Computed values

compound & symmetry & system & method & result \\
\hline
CuCoRhF$_6$ & P312, #149 & spins up-up-down & PBEsol & mean distance to the closest neighbouring atom 2.034 Å \\
ScAuIn$_5$ & P4/mmm, #123 & -3% uniaxial strain along [001], other dimensions held & r2SCAN & mean distance to the closest neighbouring atom 2.905 Å; minimum first-shell coordination distance d$_{min}$ of Au 2.829 Å; longest Au bond length in the first coordination shell 2.829 Å \\
C4H6O2Se2 & P-1 & on the lattice of C4H6O2S2 & r²SCAN+D3(BJ) & mean distance to the closest neighbouring atom 1.224 Å; average Se-site bond length (first coordination sphere) 1.966 Å \\
CaInF$_6$ & Fm$\bar{3}$m, #225 & +3% biaxial strain in the (001) plane, other dimensions held & r2SCAN & mean distance to the closest neighbouring atom 2.114 Å; minimum first-shell coordination distance d$_{min}$ of Ca 2.250 Å; longest Ca bond length in the first coordination shell 2.339 Å \\